According to r2SCANh, LuBiO3 in R3c has a calculated smallest direct band-gap energy E_g,dir of 4.48 eV, a calculated band-gap energy (incl. SOC) of 3.85 eV, a mass density of 9.34 g cm⁻³ and a decomposition energy (negative if stable) of 46 meV atom⁻¹.

At the DFT-HSE06 level, CaZrO3 in R3c shows a calculated smallest direct band-gap energy E_g,dir of 6.20 eV, a mass density of 4.52 g cm⁻³ and a decomposition energy (negative if stable) of 9 meV atom⁻¹. Experiment gives CaZrO3 (perovskite type, Pnma) a density of 4.621 g/cm³ (X-ray cell volume).